Calculated properties

crystal & symmetry & method & result & experiment \\
\hline
FeCoPdAu & Pmmm & EAM (force field) & Voigt–Reuss–Hill shear modulus 52.08 GPa; Hill Young's modulus E$_H$ 142.1 GPa; VRH Poisson's ratio 0.364; polycrystalline longitudinal sound velocity 4.381 km/s; transverse elastic wave velocity in the polycrystal 2.024 km/s; elastic Debye temperature θ$_D$ 284.0 K & - \\
AlLi$_2$Rh & F-43m & PET-MAD-S 1.6 (machine-learned potential) & Voigt–Reuss–Hill shear modulus 38.54 GPa; Hill Young's modulus E$_H$ 100.0 GPa; elastic modulus C$_{11}$ 109.3 GPa; elastic modulus C$_{12}$ 69.18 GPa; elastic modulus C$_{44}$ 59.58 GPa; VRH Poisson's ratio 0.298 & - \\
body-centered cubic tungsten & - & EAM (force field) & Voigt–Reuss–Hill shear modulus 158.5 GPa; Hill Young's modulus E$_H$ 405.9 GPa; elastic modulus C$_{11}$ 514.8 GPa; elastic modulus C$_{12}$ 204.8 GPa; elastic modulus C$_{44}$ 160.9 GPa & shear modulus 161 GPa (bcc), Young's modulus 400 GPa (wire), C11 501 GPa (cubic, single crystal, 293 K), C12 198 GPa (bcc), C44 151 GPa (bcc, single crystal, 298 K) \\
LuNbO4 & Pmc21 & MACE-MPA-0 (machine-learned potential) & Voigt–Reuss–Hill shear modulus 64.17 GPa; Hill Young's modulus E$_H$ 166.3 GPa; VRH Poisson's ratio 0.296; polycrystalline longitudinal sound velocity 5.428 km/s; transverse elastic wave velocity in the polycrystal 2.922 km/s; elastic Debye temperature θ$_D$ 421.6 K & - \\
cubic perovskite BTO & - & PET-OMAD-S+D3(BJ) (machine-learned potential) & Voigt–Reuss–Hill shear modulus 117.4 GPa; Hill Young's modulus E$_H$ 288.8 GPa; elastic modulus C$_{11}$ 315.9 GPa; elastic modulus C$_{12}$ 109.1 GPa; elastic modulus C$_{44}$ 127.8 GPa & Young's modulus 120 GPa (cubic, ceramic, above Tc), C11 214 GPa (cubic), C12 140 GPa (cubic), C44 119 GPa (cubic); BaTiO3 (tetragonal, P4mm): shear modulus 67 GPa (293 K, polycrystal average from single-crystal data) \\
InN$_3$Y$_2$ & P-3m1 & PET-OMat-S (machine-learned potential) & Voigt–Reuss–Hill shear modulus 97.42 GPa; Hill Young's modulus E$_H$ 240.6 GPa; elastic modulus C$_{11}$ 294.7 GPa; elastic modulus C$_{12}$ 86.58 GPa; elastic modulus C$_{13}$ 75.65 GPa; elastic modulus C$_{33}$ 296.1 GPa & - \\
ordered W$_{0.25}$Mo$_{0.75}$S$_{1.5}$Se$_{0.5}$ & Cm & PET-OMat-S+D3(BJ) (machine-learned potential) & Voigt–Reuss–Hill shear modulus 35.91 GPa; Hill Young's modulus E$_H$ 88.80 GPa; VRH Poisson's ratio 0.236 & - \\
A15 trimolybdenum silicide & Pm-3n & PET-OMat-S (machine-learned potential) & Voigt–Reuss–Hill shear modulus 133.7 GPa; Hill Young's modulus E$_H$ 338.8 GPa; elastic modulus C$_{11}$ 483.0 GPa; elastic modulus C$_{12}$ 122.3 GPa; elastic modulus C$_{44}$ 109.2 GPa; VRH Poisson's ratio 0.267 & Young's modulus 295 GPa (A15), C11 505 GPa (single crystal, nanoindentation), C44 130 GPa (single crystal, nanoindentation) \\